Computed values

| Compound | System | Method | Remark | VRH bulk modulus [GPa] | Hill shear modulus, GH [GPa] |
|---|---|---|---|---|---|
| polar orthorhombic (Pca21) Hf0.5Zr0.5O2 with In on 12.5% of the cation sites and Nb on 12.5% of the cation sites | stress-free, Hf12Zr12In4Nb4O64 SQS supercell, one configuration | HSE06 | not checked against measurements | 164 | 97 |
| polar orthorhombic (space group No. 29) ZrO2 with Y on 6.25% of cation sites, compensating V_O on 1.56% and uncompensated V_O on 1.56% of O sites | stress-free, Zr30Y2O62 SQS supercell, one configuration | PBEsol | not checked against measurements | 200 | 91 |